DFT results

Compound, Space group, System, Functional, Remark, Result
InAl2Se3, C2/m, on the lattice of InAl2Te3, HSE06+D3(BJ), without LO-TO splitting, highest zone-center phonon 392 cm-1
Co2LuLaSi2, Imma, under uniaxial strain of +1.2% in the [100] direction, DFT-PBEsol, -, "density of states within about 0.4 eV of the Fermi level 0.759 states/eV per atom; energy relative to the unstrained cell 0.876 meV/atom; uniaxial stress, positive in tension 1.078 GPa"